Computed values

r2SCAN+rVV10 run on BaLaAgS₃ (Cmcm, #63) finished: electron effective mass along [100] = 0.55 mₑ, electron mass parallel to the b-axis = 0.99 mₑ, c-axis electron effective mass = 1.2 mₑ
r2SCAN run on Gd₃BiSn₄O₁₄ (R3̄m, #166) finished: effective mass of electrons in the (001) plane = 0.66 mₑ, c-axis electron effective mass = 0.42 mₑ